Cu2Ga (Pnma) | r2SCAN | volume 12 Å³ per atom
La2(SO4)3 (R-3c) | r2SCAN | volume 20 Å³ per atom